At the DFT-r2SCAN level, one impact of a neutral 25 eV Ar atom on clean TiN(100) (normal incidence, impact line 1.08 Å from a top N atom and 1.12 Å from a Ti atom 0.2 Å below the top, slab at 0 K, at peak force on the projectile) (remark: not checked against measurements; one trajectory, not a mean) shows a relative potential energy (reference: substrate at rest, projectile far from the surface) of 13.83 eV.

At the r2SCAN+rVV10 on r2SCAN geometries level, one impact of a neutral 25 eV He atom on fluorinated monoclinic HfO2(-111), with 18.3 F per nm² (incident along the normal, on a line that passes 1.14 Å from F 1.0 Å above the top and 1.30 Å from Hf 0.5 Å below the top, slab at 0 K, at the moment of the greatest force on the projectile) (remark: not checked against measurements; one trajectory, not a mean) shows a relative potential energy (reference: substrate at rest, projectile far from the surface) of 16.74 eV.

At the r2SCAN+rVV10 on r2SCAN geometries level, one impact of a neutral 35 eV Ar atom on reconstructed bare β-Si3N4(0001) (0° incidence, aimed 0.1 Å from the midpoint of the widest opening between the uppermost atoms, line of flight 0.24 Å from a N atom lying 1.7 Å beneath the top and 1.54 Å from a Si atom lying 1.9 Å beneath the top, T_slab = 0 K, at the force maximum on the projectile) (remark: not checked against measurements; one trajectory, not a mean) shows a relative potential energy (reference: substrate at rest, projectile far from the surface) of 12.49 eV.

At the RPBE on r2SCAN geometries level, one impact of a neutral 5 eV H atom on GaN(0001) with θ(Cl) = 3/4 ML, 1 ML being one per top Ga (perpendicular incidence, aimed 0.1 Å off the highest Ga atom, path 1.78 Å from Cl (1.8 Å above the top) and 1.85 Å from Cl (1.8 Å above the top), substrate at 0 K, at maximum force on the projectile) (remark: not checked against measurements; one trajectory, not a mean) shows a relative potential energy (reference: substrate at rest, projectile far from the surface) of 4.92 eV.